First-principles data

* Mo(cyclo[C(CHCH3)CHCHCHCH])(EtCp) adsorbed on Mo(110): rev-vdW-DF2 net atoms-in-molecules (AIM) charge of the adsorbate -1.27 e, Δφ on adsorption at 1.75 nm² per adsorbate -1.04 eV, highest harmonic wavenumber of the adsorbate 3143 cm^-1
* AlH adsorbed on Co(0001): optB88-vdW//rev-vdW-DF2 (remark: the same calculation in rev-vdW-DF2 missed its lab check) ΔE_form with Al(s) and H2(g) as reference states -0.85 eV
* gas-phase protolysis Pt(MeCp)(CH3)3 + HCl → Pt(CH3)3Cl + MeCpH, MeCpH: 1-methylcyclopentadiene: ωB97X-D3(BJ) new Pt–Cl bond length in the first product 2.33 Å, Pt-Cl Mayer BO (bond formed, product 1) 0.75, Hirshfeld atomic charge of platinum in product 1 0.52 e, length of the newly formed H–C bond in the second product 1.11 Å, MBO(H–C) for the new bond in the second product 0.92
* Si28B6P4O75 model of BPSG with three B and two P for every 14 Si, one Xe atom, at one cell's lowest site, centred 3.08 Å from the nearest atom of the undisturbed glass, closest contact Xe to O 3.29 Å: r²SCAN on r²SCAN+rVV10 geometries (remark: not checked against measurements; the glass is a bond-switching model) solution energy E_sol (gas-phase reference, negative = bound) 0.24 eV
* α-cristobalite SiO2(101) with a surface OCH3 density of 4.9 nm⁻², reaction OMe* + SiMe3(NMe2) → NMe2* + SiMe3(OMe) (SiMe3(NMe2) = (dimethylamino)trimethylsilane), 1.63 nm² cell: r²SCAN+rVV10 q_Bader of the reacting O atom at the transition state -1.44 e, q_Bader of the reacting N atom at the transition state -1.44 e
* Si-H scission by H3PO4 (aq., SiH(SiH3)2-H cluster for Si), 3 further explicit waters, etchant at 1 mol/L, direct path with no adduct: PBE0-D3(BJ)/SMD//B3LYP-D4 (remark: this method missed its lab check; the change with temperature is unreliable) log10(k_Eyring/s⁻¹) per bond at 80 °C with 1 mol/L etchant -4.0, log10(k_Eyring/s⁻¹) per bond at 160 °C with 1 mol/L etchant -2.6
* bare (100) face of TiN, tricarbonyl(2,3-dimethylbutadiene)ruthenium adsorbed on a full inhibitor layer of pyridine (bound by pyridine → C5H4N* + ½ H2; 4.5 per nm²), 1.78 nm² cell: rev-vdW-DF2//r²SCAN+rVV10 (remark: not checked against measurements; its electronic state is in doubt) molecular adsorption energy, E(surface + molecule) − E(surface) − E(molecule) -0.44 eV
* gaseous GaH3(py), name: trihydrido(pyridine)gallium: ωB97M-V//ωB97X-D3(BJ) (remark: not checked against measurements) vertical ionization potential 9.52 eV, IP_ad 8.46 eV, vertical first electron affinity 0.19 eV, AEA 0.60 eV, VDE of the anion 0.85 eV
* amorphous HfO2 with 6.7×10¹⁴ OH/cm², full inhibitor layer of hexafluoroacetylacetone (enol) (bound by Hhfac + OH* → C5HO2F6* + H2O), 1.19 nm² cell, 2.5 molecules per nm²: r²SCAN+rVV10 (remark: this method missed its lab check on layers' densities and losses; one patch of a glass that a learned potential made) mean ΔE_rxn per molecule -0.87 eV, adsorption reaction energy of the weakest-bound molecule in the layer (negative = exothermic) -0.82 eV
* cyclo[CH(SiH)CHCHCHCH] adsorbed on Ni/Si-terminated NiSi(010) (axes b < a < c): rev-vdW-DF2 (remark: this method missed its lab check) ΔE_form with SiH4, CH4 and H2 gases as the energy reference 3.58 eV
* gaseous Pb(OEt)2: PBE0-D3(BJ) dipole moment 2.67 D, HOMO energy level -7.14 eV, calculated ΔE_HOMO-LUMO 5.08 eV, E_ZPVE 364.4 kJ mol⁻¹, entropy at 298 K and standard pressure 437 J/(mol K), ω of the strongest IR band (harmonic) 1128 cm^-1
* RhCl(CO)_ads → RhCl_ads + CO_ads on the Rh(111) slab (areal density of preadsorbed CO = 6.0 nm⁻²), 1.01 nm² cell: harmonic transition-state theory on RPBE//rev-vdW-DF2 (remark: only an estimate, as no saddle converged; may be too fast, as any rise to the separated fragments isn't counted) log10 of the rate constant of the forward reaction in s⁻¹ at 200 °C 4.0, log10 of the rate constant of the forward reaction in s⁻¹ at 300 °C 5.6, log10 of the rate constant of the forward reaction in s⁻¹ at 400 °C 6.7
* dissociation of gaseous OsI4⁺ into OsI3 and I⁺: ωB97M-V//ωB97X-D3(BJ) (remark: not checked against measurements; includes a large, rough spin-orbit shift; the ion may have a lower form) ΔE_diss(0 K) 3.93 eV
* BN (space group F-43m, No. 216), fluorine on the nitrogen site, charge +1, 1 unpaired electron, no free-carrier scattering, 1e20 defects/cm³: HSE06 (partly with r²SCAN force constants) + T-matrix and Boltzmann transport (remark: the same calculation in r2SCAN missed its lab check on dopants that give free carriers; leaves out scattering by the defect's spin or reorientation; from a small supercell, whose images affect the defect strongly; rough, as an atom is too loosely held to be harmonic; rough, as its distortion may be an artifact of one k-point) average inverse relaxation time for phonon-defect scattering at 3 THz (mass term only) 0.0034 ns⁻¹, average inverse relaxation time for phonon-defect scattering at 4 THz (mass term only) 0.011 ns⁻¹, average inverse relaxation time for phonon-defect scattering at 6 THz (mass term only) 0.062 ns⁻¹, average inverse relaxation time for phonon-defect scattering at 8 THz (mass term only) 0.22 ns⁻¹, average inverse relaxation time for phonon-defect scattering at 12 THz (mass term only) 1.7 ns⁻¹, average inverse relaxation time for phonon-defect scattering at 16 THz (mass term only) 8.7 ns⁻¹
* the gas-phase dissociative electron attachment e⁻ + GeH(NMe2)2 → Ge(NMe2)2⁻ + H: B2GP-PLYP-D3(BJ)//ωB97X-D3(BJ) (remark: not checked against measurements) thermochemical threshold at 0 K 1.24 eV
* pristine W(110), C atom (bonded to H, C and S, and to W of the surface; one of 2 alike) of intact adsorbed thiophene, coverage 0.88 per nm²: RPBE ΔSCF on r²SCAN+rVV10 geometries (remark: not checked against measurements; at best metastable, as a reacted form is lower) core-level C 1s binding-energy shift (relative to C bonded to H, C and S in gaseous thiophene, after adding the adsorbate-free surface's work function) -1.81 eV